Calculated properties

ωB97M-V/SMD//B3LYP-D4 predicts that the first TS of the aqueous Si(OH)2F-OSiH3 + HF reaction (Si-O bond breaking, cluster model of SiO2) (4 further explicit waters, etchant at 1 mol/L, associative path; at this point: Si-F forms) has a Si(central)–O(leaving) Wiberg index of 0.72, an IAO charge on the central Si atom of 1.97 e, a leaving-oxygen IAO charge of -1.02 e and a forming-bond Si–F Wiberg index of 0.18. harmonic transition-state theory on r2SCAN+rVV10//rev-vdW-DF2 predicts that the reaction IrO(chd)* → Ir(chd)* + O* on Ir(111) (chd: 1,3-cyclohexadiene) (remark: the same calculation in rev-vdW-DF2 missed its lab check on barriers; an adsorbate's ring lies on the surface, and has nearly left its metal) has a log10 kf(200 °C) in s⁻¹ of 8.0, a log10 kf(300 °C) in s⁻¹ of 9.0 and a log10 kf(400 °C) in s⁻¹ of 9.7. HSE06 predicts that interstitial-type H defect near the interface of an orthorhombic Hf0.5Zr0.5O2(100) layer on non-crystalline Al2O3 (6.4 Å into orthorhombic Hf0.5Zr0.5O2 from interface 1, bonded to 1 O in charge state +1 and to 1 Hf + 2 Zr in charge state -1) (remark: one site in one model; a metastable level; the H stays a proton, with its electrons on the stack's own atoms; this method missed its lab check) has an ε(0/-1) − E_VBM, a-Al2O3 of 2.42 eV and a (0/-1) charge transition level below the CBM of amorphous Al2O3 of 3.02 eV. PBEsol on HSE06 geometries predicts that a defect pair of a Mg-for-Al substitution and a S-for-N substitution (Mg_{Al}–S_{N}) in wurtzite AlN (space group P6_3mc, no. 186) (charge +1, spin 1/2, about Cs symmetry, nucleus: N with 4 Al at 1.86 to 1.90 Å, 2.96 Å from the atom with the most spin, mean of 2 alike) has an isotropic hyperfine parameter A_iso of ¹⁴N of 0.49 MHz, a nitrogen-14 anisotropic hyperfine parameter (A∥ − a)/2 of 1.92 MHz, a CQ(¹⁴N) of -0.09 MHz and an integrated spin magnetization in the atom's Voronoi volume of 0.035 electrons. HSE06 gives Sb on Si's site near the interface of SiO2 on Si(001) (model 3) (at a depth of 1.2 Å in amorphous SiO2 from interface 2, 4-fold coordinated by O) (remark: one site in one model; includes a wider rearrangement of the stack; not converged with the cell's size; this method missed its lab check) an energy of the +1/0 charge transition level above the valence-band maximum of silicon of 0.48 eV, a CTL (+1/0) depth below the Si CBM of 0.64 eV, an ε(+1/0) − E_VBM, a-SiO2 of 4.55 eV, a (+1/0) charge transition level below the CBM of amorphous SiO2 of 2.92 eV, an energy of the 0/-1 charge transition level above the valence-band maximum of silicon of 0.82 eV and a CTL (0/-1) depth below the Si CBM of 0.31 eV. PBE0-D3(BJ)/SMD//B3LYP-D4 predicts that the aqueous cleavage of the Si-O bond of Si(OH)2-O in the ring Si(OH)2O(SiH2O)4 (a cluster model of SiO2) by OH⁻ with N(CH3)4⁺ (3 additional explicit water molecules, 1 M preassociated etchant, associative pathway) (remark: this method missed its lab check) has a Gibbs free energy barrier at 25 °C (largest rise from the reactants or any preceding minimum) of 70.8 kJ/mol and a decadic logarithm of the Eyring–Polanyi rate per bond in s⁻¹ at 25 °C with the pre-formed etchant complex at 1 mol dm⁻³ of 0.4. r²SCAN predicts that a defect pair of a Si-for-La substitution and a H interstitial defect (Si_{La}–H_{i}) in A-type La2O3 (charge +2, C1 but nearly Cs symmetry, local vibrational mode: the 3rd highest of 7) (remark: its lab check passed, but had no case like this; may depend on the cell's size and k-points) has a harmonic vibrational frequency of 871 cm^-1, a harmonic vibrational frequency of the deuterated defect (H → D) of 864 cm^-1 and a harmonic vibrational frequency with silicon-30 substituted for the defect's silicon-28 atom of 858 cm^-1. ωB97M-V/SMD//B3LYP-D4 gives Ge-Ge bond cleavage by HF in the germanium cluster model GeH2(GeH3)-GeH3 in water (reactants plus 2 explicit H2O, etchant conc. 1 M, direct non-adduct route) (remark: this method missed its lab check; ωB97M-V's barriers for Ge and SiGe are far above those from measured etch rates) a Gibbs free energy barrier at 25 °C (largest rise from the reactants or any preceding minimum) of 173.1 kJ/mol, a log10 of the Eyring rate constant per bond (s⁻¹) at 25 °C and 1 M etchant of -17.5 and a log_10 of the second-order transition-state theory rate constant per bond in M⁻¹ s⁻¹ (25 °C, dilute limit) of -17.5.